With r2SCAN+rVV10, we obtain for SnWTe<sub>4</sub> (P-6m2) (+3% biaxial strain in the (0001) plane, other dimensions held) a DOS near E<sub>F</sub> (about ±0.2 eV) of 0.369 states/eV per atom.
Calculations on MnFe<sub>2</sub>Co (P2/m) (-2% biaxial strain in the (001) plane) with r²SCAN yield a magnetization M of 2.55 Bohr magnetons per atom.
Calculations on ordered Zr<sub>0.5</sub>Ti<sub>0.5</sub>Se<sub>2</sub> (P-4m2) (at 4.5 GPa) with GGA-PBE yield a computed band gap E<sub>g</sub> of 0.00 eV.
With MACE-MPA-0 (machine-learned potential), we obtain for Cd<sub>2</sub>BiAsTe<sub>6</sub> (P31m) a K<sub>0</sub> of 24 GPa.